Calculated properties

We ran r²SCAN on HSE06 geometries on an oxygen divacancy in monoclinic HfO2 (charge +1, spin 1/2, on the O site with 4 Hf at a mean 2.20 Å and the O site with 3 Hf at a mean 2.08 Å, about C1 symmetry, nucleus: Hf with 6 O at 2.03 to 2.22 Å, with the most spin) and found that its Voronoi spin population of the atom is 0.228 electrons.
When interstitial Au in diamond cubic Si (Fd-3m) (charge 0, spin 1/2, about Td symmetry, nucleus: Au with 10 Si at 2.49 to 2.79 Å, part of the defect and with the most spin) is calculated with HSE06 (remark: this charge is never the stable one; probably depends on the cell's size), the Voronoi spin population of the atom is 0.126 electrons, the PAW-sphere s spin population of the atom is 0.115 electrons and the l = 1 component of the spin population in the atom's PAW sphere is 0.002 electrons.
When a C vacancy in 4H-SiC (4H polytype, charge +1, spin 1/2, on the quasi-cubic site of C, about Cs symmetry, nucleus: Si with 4 C at 1.88 to 1.90 Å, 3.03 Å from the atom with the most spin, mean of 2 alike) is calculated with HSE06, the Voronoi spin population of the atom is 0.010 electrons, the PAW-sphere s spin population of the atom is 0.002 electrons, the l = 1 component of the spin population in the atom's PAW sphere is 0.004 electrons and the integrated d spin density inside the atomic PAW sphere is 0.001 electrons.
We ran r²SCAN on HSE06 geometries on an interstitial Ag atom in alpha-quartz SiO2 (charge +2, spin 1/2, about C2 symmetry, nucleus: Si with 4 O at 1.58 to 1.69 Å, 2.89 Å from the atom with the most spin, mean of 2 alike) and found that its Voronoi spin population of the atom is -0.001 electrons.